{"formula": "SrAl2Ge2", "sg": "P-3m1", "case": "r2SCAN structure", "xc": "hybrid DFT (HSE06)", "remark": "its Fermi surface is small, so slight doping could change this greatly; it has a gap, or nearly one, in some functional, so may be no metal; it may really have a gap in this method", "mean Fermi velocity vF [×10⁵ m/s]": 3.12}
{"formula": "Li5Tl2", "sg": "R-3m", "case": "r2SCAN structure", "xc": "DFT (r2SCAN)", "mean Fermi velocity vF [×10⁵ m/s]": 8.79}